Simulation summary

PBEsol on r²SCAN+rVV10 geometries predicts that a free-standing (112) film of 8 cation layers cut from tetragonal (P42/nmc) HfO2 (indexed on a 3.6 × 3.6 × 5.2 Å cell, with 3 HCl taken up on each face per 36 Å² cell) (remark: not checked against measurements) has a bulk energy of the parent phase with respect to monoclinic P21/c bulk of 134.8 meV per cation.

one-shot HSE06 on r²SCAN+rVV10 orbitals and geometries gives a free-standing (100) film of 3 cation layers cut from tetragonal (P42/nmc) ZrO2 (indexed on a 3.6 × 3.6 × 5.2 Å cell, bare) (remark: not checked against measurements) a bulk energy of the parent phase with respect to monoclinic P21/c bulk of 96.6 meV per cation.